Computed values

Calculations on Mg3NbAu4 (space group P4/mmm) with LDA yield a density of states within about 0.2 eV of the Fermi energy of 0.414 states/eV per atom.
With LDA, we obtain for SnSi7C2 (space group Cm, #8) a density of states within about 0.2 eV of the Fermi energy of 0.047 states/eV per atom.
Calculations on Pd5InSb (space group P4/mmm, #123) with HSE06 yield a density of states within about 0.2 eV of the Fermi energy of 0.138 states/eV per atom.
With r²SCAN, we obtain for Hf5N4 (space group I4/m, #87) (remark: doubtful: the k-mesh, or the interpolation on it, may be too coarse) a density of states within about 0.2 eV of the Fermi energy of 0.410 states/eV per atom.
Calculations on Y4PSe2Te (space group P2/m, #10) with mBEEF yield a density of states within about 0.2 eV of the Fermi energy of 0.369 states/eV per atom.
With r2SCAN+SOC, we obtain for Na2Hg2CaBi2 (space group R-3m) (+2% biaxial strain in the (0001) plane) a density of states within about 0.2 eV of the Fermi energy of 0.346 states/eV per atom.
With HSE06, we obtain for A15 V3Au (+1% uniaxial strain along [001], other dimensions held) a density of states within about 0.2 eV of the Fermi energy of 0.595 states/eV per atom.
With rev-vdW-DF2, we obtain for Y2AuIr (space group Fm-3m, #225) a density of states within about 0.2 eV of the Fermi energy of 0.536 states/eV per atom and an average electron speed at the Fermi level of 6.553 10⁵ m/s.
With r²SCAN, we obtain for Sc5Sb4Se (space group I4/m, #87) (+1.5% uniaxial strain along [100], other dimensions held) a density of states within about 0.2 eV of the Fermi energy of 0.265 states/eV per atom, a strain energy of 2.400 meV per atom and a tension-positive uniaxial stress of 2.116 GPa.
Calculations on TaZn7 (space group Fm-3m, #225) (+3% uniaxial strain along [111]) with optB88-vdW yield a density of states within about 0.2 eV of the Fermi energy of 0.306 states/eV per atom.
With HSE06, we obtain for CaLaIrZn (space group Amm2, #38) (-2.25% uniaxial strain along [001]) a density of states within about 0.2 eV of the Fermi energy of 0.498 states/eV per atom, an average electron speed at the Fermi level of 4.341 10⁵ m/s, a strain energy of 2.194 meV per atom and a tension-positive uniaxial stress of -1.295 GPa.
Calculations on TiNb5Al2 (space group P-4m2, #115) with AM05 yield a density of states within about 0.2 eV of the Fermi energy of 1.534 states/eV per atom.